| Crystal | Symmetry | Case | Method | Remark | Result |
|---|---|---|---|---|---|
| MgHfZrPd (110) | P4mm, #99 | slab thickness = 11.5 Å | HISS | - | DOS near EF (about ±0.2 eV) 0.602 states/eV per atom |
| FeAlGe | P4/nmm | (001) surface, 5.5 Å film | PBEsol | - | DOS near EF (about ±0.2 eV) 0.918 states/eV per atom |
| InNiGe | F-43m, #216 | neutral Ni_Ge defect, 24-atom cell, chemical potentials of the pure elements | MACE-MPA-0 (machine-learned potential) | - | formation enthalpy 0.72 eV |
| Ba2CaUO6 | P21/c, #14 | neutral Ba_U defect, supercell size: 40 atoms | PBEsol | - | total spin magnetic moment of the cell 2.053 μ_B; largest single-site spin moment (m_max) 0.342 μ_B |
| SrCaWO5 | P1, #1 | - | PBEsol | - | εs 9.3 |
| La2NiGeO6 | C2/m, #12 | In_Ge defect, substituted fraction x = 1/4 | r²SCANh | not the ground state | calculated maximum bandgap in the neighbourhood of the Fermi energy 2.262 eV; calculated energy gap between occupied and unoccupied states 0.000 eV; total spin magnetic moment of the cell 7 μ_B; largest single-site spin moment (m_max) 1.677 μ_B |
| Ge3SiC | Cm | (010) surface, 7.3 Å film | r2SCAN | - | E_vac − E_CBM 4.51 eV |
| Pt4Ni4Ga | I4/mmm, #139 | - | LDA | - | net magnetization 0.00 Bohr magnetons per atom |